PBEsol run on cubic vanadium (V) [Pm-3n] finished: bulk modulus K = 196 GPa [lab value: V (phase not stated): bulk modulus = 156.2 GPa (single crystal, 150 K, from single-crystal elastic constants)]
r2SCAN run on HfVTa4Nb4 [P-1] finished: bulk modulus K = 176 GPa
PBEsol run on Cd2La3In [P4/mmm] finished: bulk modulus K = 49 GPa
PBEsol run on monoclinic HgLi2SSe3Si [Cm] finished: bulk modulus K = 39 GPa
PET-OMat-S (machine-learned potential) run on cubic BaNNd3 [Pm-3m] finished: bulk modulus K = 40 GPa
PBEsol run on MgHg3SeTe3 [R3m] finished: bulk modulus K = 39 GPa
PET-OMAD-S (machine-learned potential) run on tetragonal ordered Mg0.25Cd0.5Zn0.25Se [P-42m] finished: bulk modulus K = 52 GPa
MACE-MPA-0 (machine-learned potential) run on TiTa2NbC4 [Pmm2] finished: bulk modulus K = 333 GPa
PBEsol run on monoclinic ordered Ga0.75Al0.25Sb0.75As0.25 [Pm] finished: bulk modulus K = 55 GPa
MACE-MPA-0 (machine-learned potential) run on Al4SbPBi2 [I-4] finished: bulk modulus K = 53 GPa
PET-OMat-S (machine-learned potential) run on rhombohedral BaIn2P2 [R-3m] finished: bulk modulus K = 46 GPa
PBEsol run on orthorhombic Al3Ru3W2 [Amm2] finished: bulk modulus K = 237 GPa
SevenNet-0 (machine-learned potential) run on monoclinic GePbSTe [Cm] (remark: doubtful: it relaxed to a cell whose proportions differ from the given one's by over 8%) finished: bulk modulus K = 28 GPa
PBEsol run on cubic MnPt7 [Fm-3m] (remark: not the ground state) finished: bulk modulus K = 265 GPa
PBEsol run on cubic AlCoCuNb [F-43m] finished: bulk modulus K = 194 GPa
r2SCAN run on monoclinic lead metaniobate (PbNb2O6) [C2/m] finished: bulk modulus K = 97 GPa